{"compound": "Al2GaPAs2", "space_group": "P3m1", "method": "RPBE", "calculated smallest direct gap [eV]": 1.535}
{"compound": "InGaO3", "space_group": "R-3c", "system": "on the lattice of InAlO3", "method": "r²SCAN+D3(BJ)", "calculated smallest direct gap [eV]": 2.828, "experiment": "unstrained InGaO3 (β-Ga2O3 type, C2/m): band gap = 3.3 eV (approximate)"}
{"compound": "InP", "system": "uniaxial strain ∥ [001]: +2.4%", "method": "PBE0", "calculated smallest direct gap [eV]": 1.895, "experiment": "unstrained InP (sphalerite, F-43m): band gap = 1.35 eV (at Γ)"}
{"compound": "CaKCO3F", "space_group": "P-6m2", "method": "HSE06@PBE", "calculated smallest direct gap [eV]": 6.190}
{"compound": "Ga2InP2As", "space_group": "P3m1", "system": "P = 4 GPa", "method": "HSE06", "calculated smallest direct gap [eV]": 1.348}
{"compound": "SnZnF6", "space_group": "Pm", "system": "(100) biaxial strain, ε = +1%", "method": "HSE06@PBE", "calculated smallest direct gap [eV]": 4.059}
{"compound": "AlLaO3", "space_group": "I4/mcm", "system": "sheared by +1.5% between the [110] and [001] axes", "method": "PW91", "calculated smallest direct gap [eV]": 3.753, "experiment": "unstrained AlLaO3 (perovskite, R-3c): band gap = 5.6 eV"}
{"compound": "TiC", "space_group": "P63mc", "method": "PBE", "calculated smallest direct gap [eV]": 0.493}